Calculated properties

With r2SCAN on HSE06 geometries, we obtain for hafnium-site lanthanum paired with hafnium-site tin in monoclinic HfO<sub>2</sub> (charge 0, spin 1/2, about C1 symmetry, nucleus: Hf with 7 O at 2.02 to 2.30 Å, 2.16 Å from the atom with the most spin) a net spin on the atom (in its Voronoi cell) of -0.002 electrons.